Computed values

r2SCAN meta-GGA run on YMgCo (P-62m) finished: maximum spin moment within an atomic sphere = 1.54 Bohr magnetons
r2SCAN+U+rVV10 run on Tl3MnCl5 (I4/mcm) finished: maximum spin moment within an atomic sphere = 4.31 Bohr magnetons
r2SCAN meta-GGA run on Ti8ZnSb2 (C2/m) finished: maximum spin moment within an atomic sphere = 0.94 Bohr magnetons
r2SCAN+rVV10 run on rubidium plutonium hafnium telluride (Rb₄Pu₃HfTe₈) (R3̄m, rhombohedral) finished: maximum spin moment within an atomic sphere = 5.16 Bohr magnetons
r2SCAN+U+rVV10 run on RbNiBr₃ (rubidium nickel tribromide) (P6₃/mmc, hexagonal) finished: maximum spin moment within an atomic sphere = 1.62 Bohr magnetons, relative energy of the lowest-lying non-altermagnetic spin structure (lowest altermagnet taken as zero) = -2.7 meV per magnetic atom
r2SCAN+rVV10 run on cesium scandium neptunium sulfide (Cs₂Sc₂NpS₆) (C2/m, monoclinic) finished: maximum spin moment within an atomic sphere = 2.92 Bohr magnetons
r2SCAN meta-GGA run on sodium silver ruthenium chloride (NaAgRuCl₆) (P3̄1c, trigonal) finished: maximum spin moment within an atomic sphere = 1.32 Bohr magnetons
r2SCAN+U run on potassium copper cobalt fluoride (K₃Cu₂CoF₉) (P4/mmm, tetragonal) finished: maximum spin moment within an atomic sphere = 2.62 Bohr magnetons
r2SCAN meta-GGA run on W-Mo-Fe compound W₆Mo₅Fe (P1̄, triclinic) finished: maximum spin moment within an atomic sphere = 2.87 Bohr magnetons
r2SCAN+rVV10 run on Cr₂Cu₂As₃O (P4/nmm, tetragonal) finished: maximum spin moment within an atomic sphere = 3.49 Bohr magnetons
r2SCAN meta-GGA run on V₅P₃N (P6₃/mcm, hexagonal) finished: maximum spin moment within an atomic sphere = 0.48 Bohr magnetons, relative energy of the lowest-lying non-altermagnetic spin structure (lowest altermagnet taken as zero) = -0.3 meV per magnetic atom
r2SCAN+rVV10 run on C₂₀H₁₂MnN₂O₄ (C2/c, monoclinic) finished: maximum spin moment within an atomic sphere = 4.12 Bohr magnetons
r2SCAN+U run on cesium molybdenum fluoride (Cs₄MoF₇) (C2/m, monoclinic) finished: maximum spin moment within an atomic sphere = 1.72 Bohr magnetons
r2SCAN+U+rVV10 run on cerium nickel bromide (CeNiBr₆) (P3̄1m, trigonal) finished: maximum spin moment within an atomic sphere = 1.62 Bohr magnetons
r2SCAN+rVV10 run on KCuPuSe₂S (P2₁/m, monoclinic) finished: maximum spin moment within an atomic sphere = 4.27 Bohr magnetons
r2SCAN+U run on La3YFe4O12 (Pm) finished: maximum spin moment within an atomic sphere = 3.93 Bohr magnetons, average spin splitting in the highest 1 eV of occupied states = 0.012 eV, avg. spin splitting (CBM to CBM + 1 eV) = 0.005 eV, relative energy of the lowest-lying non-altermagnetic spin structure (lowest altermagnet taken as zero) = 30 meV per magnetic atom